DFT results

Q: What does HISS give for Zr2AlFe7Au2 (Pm) (far pair) (remark: doubtful: the cells may be in different spin or electronic states, so their differences needn't come from the stated change)?
A: The electronic density of states near the Fermi level (within about 0.4 eV) is 0.351 states/eV per atom, the spin polarisation in the vicinity of the Fermi level is -17.11 %, the total magnetic moment per cell is 35.6 μ_B and the maximum atom-resolved spin moment is 3.118 μ_B.

Task: estimate the PBEsol result for Hf substituting for Ca in CaF2 (Fm-3m) (1 in 8).
Answer: total magnetic moment per cell 1.926 μ_B

Task: estimate the r2SCAN result for BaMgSe2O8 (R-3).
Answer: E_f -1.7 eV/atom

Task: estimate the LDA result for the (100) surface of Ca₄PbTe₅ (I4/mmm, #139) (film thickness 6.7 Å) (remark: doubtful: it includes the strain energy of another functional's geometry).
Answer: surface energy per unit area 0.8 J m-2

Q: What does HSE06 give for Co₂NiIr₂Al₅ (Cm, #8)?
A: The electronic density of states near the Fermi level (within about 0.4 eV) is 0.231 states/eV per atom, the spin polarisation in the vicinity of the Fermi level is 24.15 %, the maximum atom-resolved spin moment is 1.461 μ_B and the alloy formation enthalpy from the C2/m parent compounds Co₂Ni₃Al₅ and Co₂Ir₃Al₅ is -88.93 meV atom⁻¹.

Task: estimate the vdW-DF result for MoVS₃Se (P1, #1).
Answer: electronic density of states near the Fermi level (within about 0.4 eV) 0.561 states/eV per atom

Q: What does DD-r²SCANH give for Cd substituting for Tl in Na2TlInS4 (P2/m) (1 in 4) (remark: doubtful: the k-mesh, or the interpolation on it, may be too coarse)?
A: The theoretical max. energy gap near E_F is 1.269 eV and the theoretical electronic gap between occupied and empty levels is 0.058 eV.

Task: estimate the GAM result for the (010) surface of Sr₂ScZrO₆ (P2₁/c, #14) (film thickness 11.6 Å).
Answer: theoretical energy band gap 0.0 eV

Q: What does HSE06 give for the (001) surface of FeNb2O6 (C2/m) (11.9 Å film)?
A: The maximum atom-resolved spin moment is 3.531 μ_B.

Q: What does r²SCAN+rVV10 give for a neutral cobalt-site vacancy (14-fold site) in Ti₂Co₄Al₃ (P-3m1, #164) (36-atom supercell, referenced to the pure elements) (remark: doubtful: the cell's symmetry or starting geometry may have kept it from a lower structure)?
A: The formation energy E_f is 2.1 eV.

Q: What does HSE06 give for the (100) surface of SrS₃ (P-42₁m, #113) (film thickness 16.6 Å)?
A: The theoretical lowest direct bandgap is 2.392 eV.

Q: What does PBEsol give for a (10-10) film of Mg2Ir3Sb (about 8 Å thick (on the ordered crystal's own axes), with Zn for the outermost Mg)?
A: The mean nearest-neighbour distance is 2.566 Å, the thickness excluding van der Waals radii is 6.162 Å and the distance from a substituted site to the nearest host atom in the film is 2.571 Å.